Computed values

Formula	Case	Method	Remark	RA_doped − RA_clean [fΩ m²]	Area-specific resistance [fΩ m²]	Mean electron reflectance [%]	Landauer conductance divided by cross-sectional area [×10¹⁵ S/m²]
Ru at the Σ9 (221)[1-10] symmetric tilt grain boundary in fcc Ir	substituting for Ir, 1.13 solute atoms per nm²	r²SCAN + Landauer transport	this method missed its lab check on pure metals' clean boundaries; may not be converged	0.009	0.643	55.7	0.8665
Mo impurity at the bcc W Σ5 (310)[001] symmetric tilt GB	substitutional solute on the W site, 1.26 atoms nm⁻²	PBEsol + SOC + Landauer transport	the same calculation in r2SCAN missed its lab check on pure metals' clean boundaries; may not be converged	-0.020	1.22	49.5	0.4070